the reaction Rh(acac)(cod)* → Rh(CH3C(O)CHC(CH2)O)(cod)* + H* on Rh(111) precovered with 0.6 acac per nm² (1.57 nm² cell, acac: acetylacetonate, cod: 1,5-cyclooctadiene) was studied in optB88-vdW//rev-vdW-DF2 (remark: the same calculation in rev-vdW-DF2 missed its lab check on clean surfaces' barriers; any barrier to entering the layer is left out), where its E$_{a}$,app (from the gas-phase reactant) equals -2.21 eV.

MoOCl$_{4}$* → MoOCl$_{3}$* + Cl* on Mo(110) precovered with 7.1 CH$_{3}$/nm² (supercell area of 1.12 nm²) was studied in rev-vdW-DF2 (remark: this method missed its lab check on clean surfaces' barriers; the barrier may be too high, as the path starts above the reactants' lowest state; the layer rearranges into a higher form than its reference, and a lower one may exist), where its E$_{a}$,app (from the gas-phase reactant) equals -2.24 eV.

the reaction Ru(PhEt)(chd)* → Ru(cyclo[CH2CHCHCHCHCH])(PhEt)* + H* on Ru(0001) precovered with 5.0 O per nm² (1.59 nm² cell, PhEt: ethylbenzene, chd: 1,3-cyclohexadiene) was studied in r²SCAN+rVV10//rev-vdW-DF2 (remark: the same calculation in rev-vdW-DF2 missed its lab check on clean surfaces' barriers; any barrier to entering the layer is left out), where its E$_{a}$,app (from the gas-phase reactant) equals -0.64 eV.